First-principles data

With r2SCAN meta-GGA, we obtain for HfMn5Ni (I4mm) a magnetic polarization (J = μ_0M) from r2SCAN of 0.53 T.

Calculations on KCa3OsO6 (R-3c) with r2SCAN meta-GGA yield a magnetic polarization (J = μ_0M) from r2SCAN of 0.00 T.

With r2SCAN meta-GGA, we obtain for LiMnWCl6 (P312) a magnetic polarization (J = μ_0M) from r2SCAN of 0.12 T.

With r2SCAN meta-GGA, we obtain for antiperovskite CCo3Mg a magnetic polarization (J = μ_0M) from r2SCAN of 0.00 T.

Calculations on rutile F2Mn (P42/mnm, no. 136) with r2SCAN meta-GGA yield a magnetic polarization (J = μ_0M) from r2SCAN of 0.00 T.

With r2SCAN meta-GGA, we obtain for K2FeAuF6 (Fm-3m) a magnetic polarization (J = μ_0M) from r2SCAN of 0.00 T.

With r2SCAN meta-GGA, we obtain for Co8H (P-3m1) a magnetic polarization (J = μ_0M) from r2SCAN of 1.85 T.

Calculations on SrAcCrO4 (I4mm) with r2SCAN meta-GGA yield a magnetic polarization (J = μ_0M) from r2SCAN of 0.00 T.

Calculations on CrWF6 (R-3) with r2SCAN meta-GGA yield a magnetic polarization (J = μ_0M) from r2SCAN of 0.00 T.

With r2SCAN meta-GGA, we obtain for Cd2Os2O7 (Fd-3m) a magnetic polarization (J = μ_0M) from r2SCAN of 0.00 T.

With r2SCAN meta-GGA, we obtain for trigonal As2CoHf (P-3m1, no. 164) a magnetic polarization (J = μ_0M) from r2SCAN of 0.20 T.

With r2SCAN meta-GGA, we obtain for Pb2MnTeO6 (Fm-3m) a magnetic polarization (J = μ_0M) from r2SCAN of 0.00 T.

Calculations on cubic F6FeRb2Tl (Fm-3m, no. 225) with r2SCAN meta-GGA yield a magnetic polarization (J = μ_0M) from r2SCAN of 0.00 T.

With r2SCAN meta-GGA, we obtain for LiNbO3-type LiOsO3 (R3c) a magnetic polarization (J = μ_0M) from r2SCAN of 0.00 T.

Calculations on tetragonal Br2Cl4K2Re (I4/mmm, no. 139) with r2SCAN meta-GGA yield a magnetic polarization (J = μ_0M) from r2SCAN of 0.00 T.

With r2SCAN meta-GGA, we obtain for TaWFeB2 (Cmmm) a magnetic polarization (J = μ_0M) from r2SCAN of 0.00 T.